First-principles data

When a thin (11-20)-oriented layer of PdAu (about 8 Å thick, with Zn for the outermost Au) is calculated with LDA, the average DOS within approximately ±0.2 eV of the Fermi level is 0.565 states/eV per atom.

We ran GGA-PBE on the (11-20) surface of HfZrVN3 in P3m1 (6.3 Å film) (remark: doubtful) and found that its average DOS within approximately ±0.2 eV of the Fermi level is 0.571 states/eV per atom.

When the (100) surface of BiAs in C2/m (7.2 Å film) is calculated with GGA-PBEsol, the average DOS within approximately ±0.2 eV of the Fermi level is 0.231 states/eV per atom.

We ran GGA-PBEsol on orthorhombic TiW (100) in Cmmm, no. 65 (4.7 Å film) and found that its average DOS within approximately ±0.2 eV of the Fermi level is 1.070 states/eV per atom.

We ran LDA on a thin (11-20)-oriented layer of CoPt (about 8 Å thick ({110} on the underlying cubic axes)) and found that its average DOS within approximately ±0.2 eV of the Fermi level is 1.315 states/eV per atom, its spin polarisation near the Fermi level is -61.48 % and its largest local magnetic moment (spin contribution) is 1.972 μB.

We ran r²SCAN on trigonal TaW2MoN4 (11-20) in P3m1, no. 156 (4.3 Å film) and found that its average DOS within approximately ±0.2 eV of the Fermi level is 0.411 states/eV per atom.

We ran rSCAN on a (0001) film of TaGe2 (about 9 Å thick, with As for the outermost Ge) and found that its average DOS within approximately ±0.2 eV of the Fermi level is 0.388 states/eV per atom.

When tetragonal ThSi2 in I4_1/amd, no. 141 is calculated with LDA, the average DOS within approximately ±0.2 eV of the Fermi level is 0.716 states/eV per atom.

When a sheet of NbSe2 in P63/mmc (2 layers) is calculated with PBE+D3(BJ), the average DOS within approximately ±0.2 eV of the Fermi level is 0.748 states/eV per atom.

We ran LDA on alpha-MoB2 and found that its average DOS within approximately ±0.2 eV of the Fermi level is 0.498 states/eV per atom and its mean Fermi speed is 6.373 10⁵ m/s.

We ran GGA-PBE on cubic CuRu3 (111) in Pm-3m, no. 221 (4.3 Å film) and found that its average DOS within approximately ±0.2 eV of the Fermi level is 1.272 states/eV per atom, its spin polarisation near the Fermi level is 27.52 % and its largest local magnetic moment (spin contribution) is 0.362 μB.

We ran optB86b-vdW on Heusler LiIrGa2 and found that its average DOS within approximately ±0.2 eV of the Fermi level is 0.396 states/eV per atom and its mean Fermi speed is 8.038 10⁵ m/s.